Calculated properties

Within r²SCAN, Cu3(OH)2F4 (space group P21/c) is found to have a magnetic moment per atom of 0.00 μ_B/atom.

Within PBE, boron trioxide (space group C2) is found to have a magnetic moment per atom of 0.00 μ_B/atom.

Within r²SCAN, ZrNiAs (space group Pnma) is found to have a magnetic moment per atom of 0.00 μ_B/atom.

Within r²SCAN, LiFe2F6 (space group P321) (remark: the magnetic order is undecided) is found to have a magnetic moment per atom of 0.66 μ_B/atom.

Li3SbS4 (space group I-43m) was studied in r²SCAN, where its magnetic moment per atom equals 0.00 μ_B/atom.

Within PBEsol, orthorhombic CsAgCl2 is found to have a magnetic moment per atom of 0.00 μ_B/atom.

Within r²SCAN+D4, zirconium triiodide (space group Pmmn) is found to have a magnetic moment per atom of 0.00 μ_B/atom.

Within r²SCAN, YbUTa3Ge4 (space group P21) is found to have a magnetic moment per atom of 0.00 μ_B/atom.

Within r²SCAN, EuBeSi (space group I41md) is found to have a magnetic moment per atom of 2.38 μ_B/atom.

chromium trifluoride (space group R-3c) was studied in PBE, where its magnetic moment per atom equals 0.00 μ_B/atom.

rubidium tetrafluoroaurate (space group I4/mcm) was studied in PBE0, where its magnetic moment per atom equals 0.00 μ_B/atom.

Within r²SCAN+U, K2CrTcO6 (space group Fm-3m) is found to have a magnetic moment per atom of 0.00 μ_B/atom.

Y2Au3Si (space group Cm) was studied in r²SCAN, where its magnetic moment per atom equals 0.00 μ_B/atom.

B32 LiGa was studied in PBE, where its magnetic moment per atom equals 0.00 μ_B/atom.

Within optB86b-vdW, AgCO3 (space group C2/m) is found to have a magnetic moment per atom of 0.00 μ_B/atom.

Within r²SCAN, La2Al2Si (space group Cmcm) is found to have a magnetic moment per atom of 0.10 μ_B/atom.

Within PBEsol, La2CdSn2 (space group P4/m) is found to have a magnetic moment per atom of 0.00 μ_B/atom.

niobium ditelluride (space group R-3m) was studied in r²SCAN+rVV10, where its magnetic moment per atom equals 0.28 μ_B/atom.

Li2Te (space group P4/nmm) was studied in HSEsol, where its magnetic moment per atom equals 0.00 μ_B/atom.

Sr2P2S6 (space group P21/c) was studied in r²SCAN, where its magnetic moment per atom equals 0.00 μ_B/atom.

PrSeS (space group P21/c) was studied in r²SCAN (remark: 4f moments left out), where its magnetic moment per atom equals 0.00 μ_B/atom.

CuAl2Cl7 (space group P-421m) was studied in r²SCAN+rVV10, where its magnetic moment per atom equals 0.00 μ_B/atom.

Within r²SCAN, W2CoNiSi2 (space group Cmcm) is found to have a magnetic moment per atom of 0.00 μ_B/atom.

Within r²SCAN, Ca3Cu4 (space group R-3m) is found to have a magnetic moment per atom of 0.00 μ_B/atom.

BiAlBr4 (space group P31) was studied in r²SCAN+D4, where its magnetic moment per atom equals 0.00 μ_B/atom.

Mn3SeS2 (space group Immm) was studied in HSE06, where its magnetic moment per atom equals 0.00 μ_B/atom.

Within r²SCAN, ZrCu2Be2Si (space group Cmmm) is found to have a magnetic moment per atom of 0.00 μ_B/atom.

GdRuO3 perovskite was studied in r²SCAN, where its magnetic moment per atom equals 1.20 μ_B/atom.

Na3Al3P4 (space group P-43m) was studied in r²SCANh, where its magnetic moment per atom equals 0.00 μ_B/atom.

Zr6NiSb2 (space group P-62m) was studied in PBE, where its magnetic moment per atom equals 0.00 μ_B/atom.

Within HSE06+D3, AgBiSeBr2 (space group Pnma) is found to have a magnetic moment per atom of 0.00 μ_B/atom.

Within r²SCAN, Sc2Rh3Ge (space group P63/mmc) is found to have a magnetic moment per atom of 0.00 μ_B/atom.